| crystal | symmetry | case | method | result |
|---|---|---|---|---|
| TaNb$_{2}$Ti$_{2}$N$_{5}$ | #156 | constrained to the TaNb$_{2}$V$_{2}$N$_{5}$ lattice | HSE | computed bandgap energy 0.00 eV |
| MoSi2-type Au$_{2}$Al | #139 | (001) in-plane biaxial strain of -0.5% | GGA-PBEsol | density of states within about 0.2 eV of the Fermi energy 0.234 states/eV per atom; average electron speed at the Fermi level 11.59 10⁵ m/s; E(ε) − E(0) 0.385 meV/atom; average in-plane normal stress (+ tensile, − compressive) -0.786 GPa |
| ScPt$_{2}$Ni | #65 | - | vdW-DF-cx | density of states within about 0.4 eV of the Fermi energy 0.762 states/eV per atom; spin polarization near the Fermi level -21.34 %; largest single-site spin moment (m$_{max}$) 0.382 Bohr magnetons |
| Nb5Ga | P2/m | +1.5% uniaxial strain along [100] | DFT-LDA | density of states within about 0.2 eV of the Fermi energy 0.875 states/eV per atom |
| ordered CdS$_{0.8}$Te$_{0.2}$ | #82 | - | GGA-PBEsol | incompressibility 56 GPa |
| Co2AuCu | P4/mmm | - | GGA-PBEsol | min. optical phonon freq. at Γ (imag. as negative) 111.1 cm^-1 |
| Cs$_{2}$AgRhCl$_{6}$ | #164 | (10$\bar{1}$0) in-plane biaxial strain of +2% | GGA-PBEsol | static dielectric constant κ 6.8 |
| CuAlSnS$_{4}$ | #82 | - | HISS | computed direct band gap 3.128 eV; reciprocal of the direction-averaged inverse hole effective mass 0.627 m_e |
| LaCuGa | Imm2 | - | HSE | density of states within about 0.4 eV of the Fermi energy 0.435 states/eV per atom |
| CsCdP | #187 | - | PET-OMat-S (machine-learned potential) | isotropic shear modulus μ (Hill approximation) 17.15 GPa; Hill-averaged Young's modulus 41.88 GPa; C$_{11}$ 70.62 GPa; C$_{12}$ 19.16 GPa; C$_{13}$ 6.53 GPa; C$_{33}$ 35.95 GPa |
| ordered Sn$_{0.5}$Ge$_{2.5}$Pb | #35 | - | LAK | density of states within about 0.2 eV of the Fermi energy 0.078 states/eV per atom |
| Ag$_{7}$TaO$_{6}$ | #146 | - | HSE | computed bandgap energy 1.54 eV |